LAK predicts that the SiSn(100) surface [Pnnm, #58] (12.0 Å film, hydrogen-capped) (remark: doubtful: it includes the strain energy of another functional's geometry) has a γ (relative to bulk and molecular H₂) of 0.433 J/m^2.
DFT (LDA) predicts that the SnGe₃(100) surface [C2, #5] (4.2 Å film, hydrogen-capped) (remark: doubtful: it includes the strain energy of another functional's geometry) has a γ (relative to bulk and molecular H₂) of 0.217 J/m^2.
DFT-PBEsol predicts that the SnGe₅(010) surface [P2₁/m, #11] (8.2 Å film, hydrogen-capped) has a γ (relative to bulk and molecular H₂) of 0.334 J/m^2.
PBEsol+D3 predicts that the SnGe₂(001) surface [I4₁/amd, #141] (18.0 Å film, hydrogen-capped) (remark: doubtful: it includes the strain energy of another functional's geometry) has a γ (relative to bulk and molecular H₂) of 0.600 J/m^2.